Computed values

Formula, Symmetry, Case, Theory, Remark, Result
"Si(100)-(2×1), with one Cl on each dimer atom, after 6.8 exchanges per nm² of Cl for F", -, "one impact of a neutral 25 eV Ar atom, incident along the normal, aimed at a point 0.1 Å from the highest Si atom, on a line that passes 0.59 Å from F 1.5 Å above the top and 0.10 Å from Si at the top, slab at 0 K", r2SCAN molecular dynamics, "one trajectory, not a mean", "greatest depth of the Ar (below the host's highest atom, negative above it) -0.94 Å; closest approach of the projectile to any F atom 1.58 Å; closest approach of the projectile to any Si atom 2.21 Å; greatest recoil energy of any of the slab's Si atoms 7.07 eV; greatest recoil energy of any of the slab's F atoms 14.49 eV"
amorphous In-Zn oxide (In:Zn = 1:2), -, "Zn atom (bonded to 4 O at 1.95 to 2.01 Å), defect-free, quenched sample 5", HSE06 on r2SCAN geometries, such values missed their lab check; a learned potential made the glass, quadrupole coupling C_Q of ⁶⁷Zn 7.4 MHz
amorphous phase of La2Si2O7, -, "reaction La-O + NH3 → La-NH2 + H-O of one molecule with one La-O bond, for one 2.43 Å La–O linkage taken as typical, its attacked La having 8 bonds to O and its outgoing O having 1 to Si and 2 to La, at 108° and 157° to the linkage", rev-vdW-DF2 on r2SCAN+rVV10 geometries, not checked against measurements; a learned potential made the glass; other bonds change too; the search is unsure in glasses with a metal; includes a lasting rearrangement of the glass, energy of the molecule beside the bond before it reacts (relative to the free gas and the empty glass) 0.97 eV
rutile TiO2 with 2 Ti replaced by Sc and 1 oxygen vacancy in a supercell of 8 formula units, -, "lowest-energy config. found, fully strained (101) epi film on IrO2, SG P1", LDA, not checked against measurements; the film keeps a shear from its dopants' order, strain imposed on the film's plane through the basal lattice constant (positive if tensile) -3.40 %; strain imposed on the film's plane through lattice constant c (positive if tensile) 3.85 %
free-standing rutile (P42/mnm) SnO2(110) slab with 2 cation layers, -, clean surface, r2SCAN+rVV10, not checked against measurements, "mean cation Bader charge in cation layer 1 (counted from the surface, mean of both faces) 2.52 e"
"amorphous multicomponent oxide with In, Ga and Zn cations in a mole ratio of 5:1:3", -, metal atom (of those within 4 Å) whose 1s level changes most at interstitial H (charge +1), LAK on r2SCAN geometries, "such values missed their lab check, which had only other elements; a learned potential made the glass; some sites aren't minima in HSE06; some sites include a lasting rearrangement of the glass", size of the quadrupole coupling C_Q of ¹¹⁵In (mean over 14 sites where that is In) 220 MHz; size of the quadrupole coupling C_Q of ¹¹⁵In (lowest of 14 sites where that is In) 78 MHz; size of the quadrupole coupling C_Q of ¹¹⁵In (highest of 14 sites where that is In) 355 MHz; scatter (1σ) of the size of the quadrupole coupling C_Q of ¹¹⁵In (over 14 sites where that is In) 77 MHz; size of the quadrupole coupling C_Q of ¹¹⁵In (mean over the 9 sites where it's bonded to 5 O) 259 MHz; size of the quadrupole coupling C_Q of ¹¹⁵In (mean over the 5 sites where it's bonded to 6 O) 148 MHz
CH3/D0_23-ZrAl3(110) (Al-terminated), -, -, r2SCAN+rVV10//rev-vdW-DF2, the same calculation in rev-vdW-DF2 missed its lab check on binding energies, harmonic free energy of adsorption at 10 Pa (200 °C) -0.88 eV; harmonic free energy of adsorption at 10 Pa (300 °C) -0.65 eV; harmonic free energy of adsorption at 10 Pa (400 °C) -0.44 eV
"AlN(10-10), with one NH2 on each top Al and one H on each top N", -, "reaction N-AlEt2* + NH2 → N-AlEt(CH2CH2)* + NH3 (hydrogen abstraction by a radical; following N-H* + AlEt3 → N-AlEt2* + C2H6; the grafted Al is bonded to one N and one NH2 of the surface), 0.93 nm² cell", HSE06-D3(BJ)//r2SCAN+rVV10, -, "lowest unoccupied level of the slab (after the step, with any gaseous product gone, relative to vacuum) -1.40 eV"
"germanium dangling bond with two Si back-bonds and one Ge back-bond near the SiO2/Si0.5Ge0.5(001) interface, Si0.5Ge0.5 relaxed", -, "0.5 Å into the Si0.5Ge0.5 from interface 2, total charge 0, reaction: Ge• + NH3 → Ge-NH2 + H", RPBE, "one path at one site in one model; the bonds that change differ from those named; the released atom ends up bonded, not free; not checked against measurements", energy of the transition state relative to the neutral dangling bond alone and NH3 in the gas 1.53 eV; energy of the final state relative to the neutral dangling bond alone and NH3 in the gas 1.25 eV
gaseous Mn(EtCp), -, name: (ethylcyclopentadienyl)manganese, G0W0@ωB97X-D3(BJ)//ωB97X-D3(BJ), not checked against measurements, "binding energy of occupied level 25 (counted from the highest, with levels of like energy grouped) 20.3 eV; binding energy of occupied level 26 (counted from the highest, with levels of like energy grouped) 22.2 eV; binding energy of occupied level 27 (counted from the highest, with levels of like energy grouped) 24.6 eV; binding energy of occupied level 28 (counted from the highest, with levels of like energy grouped) 26.8 eV"
aqueous cleavage of the Ge-O bond of GeH(GeH3)2-OH (a cluster model of germanium) by OH⁻, -, "microsolvated by 3 extra waters, 1 mol/L etchant, associative route", ωB97M-V/SMD//B3LYP-D4, this method missed its lab check, "Gibbs energy barrier at 25 °C (largest rise from the reactants or any minimum reached first) 36.5 kJ/mol; log10 of the Eyring rate per bond in s⁻¹ (25 °C, 1 mol/L of etchant) 6.4; log10 of the second-order Eyring rate constant per bond in L mol⁻¹ s⁻¹ (25 °C, dilute limit) 6.4"
bond scission in Ta(CH3O)5(NH2)* to give Ta(CH3O)4(NH2)* and CH3O* on the N-terminated ε-TaN(10-11) slab, -, -, RPBE//rev-vdW-DF2, this method puts whole depositions too far uphill; a bond is so stretched that an adsorbate may be little more than its pieces, reaction energy (each species adsorbed separately) -2.01 eV
protonolysis reaction SiCl(CH3)(NH2)2(g) + NH3(g) → SiCl(NH2)3(g) + CH4(g), -, -, ωB97X-D3(BJ), -, Si-N distance (new bond in the first product) 1.71 Å; Si-N Mayer bond order (new bond in the first product) 1.23; Hirshfeld charge on the Si in the first product 0.44 e; H-C distance (new bond in the second product) 1.10 Å; H-C Mayer bond order (new bond in the second product) 1.00
clean Ag(111), -, "etch step CCl4(g) → CCl3 (on 1 Ag) + Cl (on 3 Ag) (CCl4 breaking its C-Cl bond), simulation cell with a 1.15 nm² cross-section parallel to the surface", r2SCAN+rVV10, -, zero-point correction to the activation barrier (from the adsorbed state) -0.03 eV; zero-point correction to the transition-state energy (relative to the separated reactants) -0.03 eV; zero-point correction to the adsorption energy before reaction 0 eV; zero-point correction to the reaction energy (from the separated reactants to the product) -0.04 eV
amorphous Ga-Zn oxide (Ga:Zn = 2:1), -, "O atom (bonded to 1 Ga and 3 Zn at 1.89 to 2.14 Å), defect-free, quenched sample 4", r2SCAN, such values missed their lab check; a learned potential made the glass, quadrupole coupling C_Q of ¹⁷O 2.82 MHz; field-gradient asymmetry η 0.50
cubic ZnS, -, "antisite S on the Zn sublattice, total spin moment of 1 μB in the +1 charge state and 0 μB in the 0 charge state", HISS, such values missed their lab check, emission width at 0 K (electron capture at charge +1) 0.21 eV
one Ni atom inserted into a silicon-rich a-SiN:H network containing 13% hydrogen, -, "lowest-energy site per supercell, averaged over supercells", DD-PBE0 on r2SCAN geometries, not checked against measurements; the glass is a bond-switching model; charge or spin leaves the guest in some cells, transition level above valence band (0/-1) 2.80 eV
encounter complex in the gas-phase protolytic reaction of AlCl3 with CH3CH2OH yielding Al(CH3CH2O)Cl2 and HCl, -, S = 0, ωB97X-D3(BJ), -, Al-Cl distance (bond that the reaction breaks) 2.11 Å; Al-Cl Mayer bond order (bond that the reaction breaks) 1.13; H-O distance (bond that the reaction breaks) 0.97 Å; H-O Mayer bond order (bond that the reaction breaks) 0.92; Al-O distance (bond that the reaction forms) 1.91 Å; Al-O Mayer bond order (bond that the reaction forms) 0.59
α-Al2O3, -, "Si substitutional on Al complexed with a Ge substitutional on Al, charge +1, spin 1/2, about C1 symmetry, nucleus: O with 3 Al at 1.85 to 1.97 Å and 1 Ge at 1.94 Å, 1.94 Å from the atom with the most spin", PBEsol on HSE06 geometries, "this charge is never the stable one; the sign means little, as η is near 1", quadrupole coupling eQVzz/h of ¹⁷O 2.44 MHz
CuAu-I Ga0.5Al0.5As, -, "Fe in an interstitial position, alloy with ordered site occupancies", r2SCAN with HSE06 band edges, a lower state may be missing; less sure for a partly filled d or f shell, transition level above valence band (+1/0) 1.16 eV; transition level below conduction band (+1/0) 0.69 eV
diamond-cubic Ge, No. 227, "In on a lattice site complexed with C on a lattice site, charge-state-specific ground-state geometry", HSE06, -, "change in formation energy at a hydrostatic volume change of -1.5% (charge -1, Fermi level at the valence band top) -118 meV; change in formation energy at a hydrostatic volume change of +1.5% (charge -1, Fermi level at the valence band top) 112 meV; change in formation energy at -2% biaxial strain in the (001) plane in the most favourable orientation (charge -1, Fermi level at the valence band top) -316 meV; change in formation energy at +2% biaxial strain in the (001) plane in the most favourable orientation (charge -1, Fermi level at the valence band top) 6 meV; change in formation energy at -1% strain under uniaxial stress along [110] in the most favourable orientation (charge -1, Fermi level at the valence band top) -126 meV; change in formation energy at +1% strain under uniaxial stress along [110] in the most favourable orientation (charge -1, Fermi level at the valence band top) -3 meV"
pristine RuAl(110), -, "ordered monolayer of the alkyne C14H26 (R-C≡CH → RCC* + ½ H2, R = dodecyl)", rev-vdW-DF2, "not checked against measurements; r2SCAN+rVV10's magnetism here may be an artefact; a small difference, which magnifies errors", "reaction energy per added molecule (on going from 3.19 to 3.99 per nm², negative if favourable) -3.7 eV; reaction energy per added molecule (on going from 3.99 to 5.32 per nm², negative if favourable) -2.1 eV"
"gallium zinc oxide (amorphous, 1 Ga per 5 Zn)", -, "O atom (neighbours Ga at 1.79 Å (which has 4 O), Ga at 1.83 Å (4 O), Zn at 2.12 Å (5 O)), non-defective cell, melt-quench realization 5, spectrum broadened by 1 eV, photon energies calibrated using the experimental ZnO peak", r2SCAN with half a core hole, not checked against measurements; a learned potential made the glass, peak cross-section of the O K-edge absorption (1st of 3 peaks) 0.96 Mb; peak cross-section of the O K-edge absorption (2nd of 3 peaks) 1.07 Mb; peak cross-section of the O K-edge absorption (3rd of 3 peaks) 0.53 Mb
"aqueous cleavage of the Si-Ge bond of SiH2-Ge on an edge of a ten-atom cage cut from silicon and capped with H, as on a (100) face, with Si elsewhere (a cluster model of SiGe) by water", -, "neat H₂O, direct path not via an adduct, 3 added explicit H₂O", B3LYP-D4/C-PCM, this method missed its lab check; ωB97M-V's barriers for Ge and SiGe are far above those from measured etch rates, Gibbs energy rise at 25 °C (between the two points that set ωB97M-V's barrier) 100.4 kJ/mol